DFT results

| Formula | Symmetry | Case | Theory | Result |
|---|---|---|---|---|
| triclinic Sr3Ti2Ge(BO3)6 | P-1 | - | HSE06, on the structure from r²SCAN | electronic permittivity in HSE06 3.29 |
| Sr3BiGaHf4Ge3O20 | C2 | - | r²SCAN | volume 13.9 Å³ per atom |
| monoclinic P4O6Se (20-1) surface | P21/c | - | r²SCAN+rVV10 | surface energy 0.16 J/m² |
| rhombohedral MgCd7Te16 | R-3 | - | r²SCAN+rVV10 | density 6.45 g/cm³; energy above competing phases 37 meV/atom; cohesive energy 2.47 eV/atom |
| La3BiThO4Te | P4mm | temperature: 300 | Boltzmann equation in PET-MAD, on a structure that the potential relaxed and DFT didn't | share of the lattice thermal conductivity that is tunnelling between modes at 300 K by the Boltzmann equation in a learned potential 1.91 %; share of the heat-carrying phonons' scattering that is by four-phonon collisions at 300 K by the Boltzmann equation in a learned potential 11.0 %; free path beyond which half of the heat is carried at 300 K by the Boltzmann equation in a learned potential 27.7 nm; lattice thermal conductivity along a at 300 K by the Boltzmann equation in a learned potential 9.15 W/(m K); lattice thermal conductivity along b at 300 K by the Boltzmann equation in a learned potential 9.15 W/(m K); lattice thermal conductivity along c at 300 K by the Boltzmann equation in a learned potential 1.98 W/(m K) |
| hexagonal La2Se3O9 | P63/m | temperature: 300 | Boltzmann equation in PET-MAD, on a structure that the potential relaxed and DFT didn't | mean width of the phonons, as a share of their frequency, at 300 K by the Boltzmann equation in a learned potential 9.08 % |
| orthorhombic Ca3Al2Ge2 | Immm | - | phonons alone in r²SCAN, at 300 K | mean free path of electrons at 300 K in r2SCAN 8.4 nm |
| Al2SiC | R3m | - | r²SCAN | volume 14.0 Å³ per atom |
| LaNpO4 | P4/mmm | - | r²SCAN+U | shear modulus 59 GPa; Young's modulus 159 GPa |
| NaSr6In2O6 | I4/mmm | - | r²SCAN | density 5.06 g/cm³; energy above competing phases 83 meV/atom; cohesive energy 4.59 eV/atom; states at Fermi level 0.14 per eV per atom |
| Sn3Sb2Te2 | R-3m | - | vdW-DF3-opt2 | volume 30.1 Å³ per atom |
| TaO(AsO4) | Cc | - | r²SCAN | formation energy -2.21 eV per atom |